Computed values

amorphous InGaZnO4 (cooled at 270 K/ps), Zn atom (bonded to 3 O; to 4 O without the defect; 1.75 Å from the defect) at an O vacancy (charge 0; the missing O was bonded to 1 In, 1 Ga and 2 Zn; nearest metals In at 1.6 Å, Zn at 1.8 Å, Ga at 2.3 Å, Zn at 2.8 Å and Ga at 3.4 Å); DFT (r2SCAN) (remark: such values missed their lab check; a learned potential made the glass); ⁶⁷Zn quadrupolar coupling constant C_Q -23.4 MHz; electric field gradient asymmetry parameter 0.26
Si(100)-(2×1), with one NH2 and one H on each dimer, and every NH2 on the same side of the row, band of the wag of NH2 bonded to Si (mixed with the Si-N stretch of NH2 bonded to Si; 4 modes per cell) at the reacting site before the step N-H* + MoO2Cl2 → N-MoO2Cl* + HCl, 1.2 nm² cell; r²SCAN+rVV10; contribution of the assigned motion to the band 66 %
reaction CNH* → CN* + H* on Si-terminated ZrSi2(021) (axes c < a < b); harmonic transition-state theory on r²SCAN+rVV10//rev-vdW-DF2 (remark: the same calculation in rev-vdW-DF2 missed its lab check on barriers); log10 of the rate constant of the forward reaction in s⁻¹ at 200 °C 7.6; log10 of the rate constant of the forward reaction in s⁻¹ at 300 °C 8.7; log10 of the rate constant of the forward reaction in s⁻¹ at 400 °C 9.5; log10 of the reverse reaction rate per site in s⁻¹ at unit coverages and 300 °C 1.9
LuNi2Ge2 in I4/mmm; r²SCAN+SOC (remark: not checked against measurements); square of the intraband plasma energy along the a axis 19.8 eV²; c-axis Drude plasma energy squared 34.2 eV²